Simulation summary

compound	symmetry	system	method	cell volume per atom [Å³/atom]
InGa2Al3P6	P-4m2	-	LAK	21.7
SrTiF5	C2/c, #15	at 1.5 GPa	r²SCAN	16.2